When CuNi7S16 (P-1) is calculated with HSEsol (remark: the magnetic order is undecided), the maximum on-site magnetic moment is 1.46 μ_B and the spontaneous magnetization is 0.03 T.